SevenNet-l3i5 (machine-learned potential) run on Hf2ZrC3 (P-3m1, #164), tantalum incorporated on the zirconium sublattice, on 1 of 4 sublattice sites finished: substitutional energy = 0.17 eV
PBE run on YSc4N5 (R-3m, #166), silicon incorporated on the nitrogen sublattice (site 1 of 3), on 1 of 15 sublattice sites (remark: doubtful: it includes the strain energy of another functional's geometry) finished: substitutional energy = 6.25 eV
r2SCAN run on Y3Pt4 (R-3, #148), indium incorporated on the platinum sublattice (site 1 of 3), on 1 of 16 sublattice sites finished: substitutional energy = 2.31 eV
PBEsol run on CuTi2S4 (I4_1/amd, #141), tin incorporated on the titanium sublattice, on 1 of 8 sublattice sites finished: substitutional energy = 2.81 eV
PET-OMat-S (machine-learned potential) run on 2H-AuAlO2 (P63/mmc), Zn substituting for Al, 1 in 8 finished: substitutional energy = 4.25 eV
PBEsol run on ordered In0.5Ga0.5Te (R-3m, #166), lead incorporated on the indium sublattice, on 1 of 13 sublattice sites finished: substitutional energy = 0.08 eV
PBEsol run on willemite-II silicon nitride (I-43d, #220), gallium incorporated on the silicon sublattice, on 1 of 12 sublattice sites (remark: doubtful: it includes the strain energy of another functional's geometry) finished: substitutional energy = 2.97 eV
PBE run on NaMgBO3 (C2/c), Ge substituting for B, 1 in 6 finished: substitutional energy = 4.62 eV
PET-OMat-S (machine-learned potential) run on 3C-SiC (F-43m), N substituting for C, 1 in 27 finished: substitutional energy = -1.41 eV
PBEsol run on ordered AlP0.5As0.5 (R3m, #160), indium incorporated on the aluminum sublattice (next to 1 As and 3 P), on 1 of 14 sublattice sites finished: substitutional energy = 0.61 eV
MACE-MPA-0 (machine-learned potential) run on NiTe2 (nickel ditelluride) (C2/m, #12), cobalt incorporated on the nickel sublattice, -0.75% biaxial strain in the (10-10) plane, 1/8 doping (remark: doubtful: it includes the strain energy of another functional's geometry) finished: substitutional energy = 0.07 eV
PBE run on ordered Ga0.25Al0.75P0.25As0.75 (R3m, #160), indium incorporated on the gallium sublattice, on 1 of 4 sublattice sites finished: substitutional energy = 0.28 eV
PBE+D3 run on CuBiSCl2 (Cmcm), I substituting for S, 1 in 6 (remark: doubtful: it includes the strain energy of another functional's geometry) finished: substitutional energy = 1.15 eV
PET-OMAD-S (machine-learned potential) run on MgPtHgSi (P6_3mc, #186), zinc incorporated on the mercury sublattice, on 1 of 8 sublattice sites finished: substitutional energy = -0.39 eV
PBE run on B20 cobalt monosilicide, germanium incorporated on the silicon sublattice, on 1 of 16 sublattice sites finished: substitutional energy = 0.99 eV
PBEsol run on ilmenite-type MnGeO3 (R-3), Bi substituting for Ge, 1 in 8 finished: substitutional energy = 2.84 eV